Computed values

| formula | space group | method | average distance from the Hf site to its 6 nearest neighbors [Å] |
|---|---|---|---|
| monoclinic Hf2S2SeTe | No. 11 | DFT (PBEsol) | 2.643 |
| monoclinic TaWHf2C4 | No. 12 | DFT (PBEsol) | 2.277 |